r²SCAN predicts that a (100)-oriented surface of zircon-type LuVO4 (No. 141) (terminated by O over LuVO2, from the bulk band edges) has a valence band maximum below the vacuum level of 8.09 eV. r²SCAN predicts that the (01-12) surface of Ba3Sc4O9 (R-3) (ending in half a plane of BaO over O, from the bulk band edges) has a valence band maximum below the vacuum level of 4.38 eV. HSE gives a (101)-oriented surface of tetragonal La3MoN5 (No. 140) (terminated by a half layer of N over La, from the bulk band edges) a valence band maximum below the vacuum level of 4.23 eV. r²SCAN predicts that a (010)-oriented surface of monoclinic VP4 (No. 15) (terminated by 2 P over 2 P and V, from the bulk band edges) has a valence band maximum below the vacuum level of 4.87 eV.